formula & space group & method & density of states at the Fermi level [per eV per atom] \\
\hline
Ga$_4$Mg$_2$Y & #15 & DFT-r2SCAN & 0.41 \\
orthorhombic MnFeP & Pnma & DFT-r2SCAN & 0.19 \\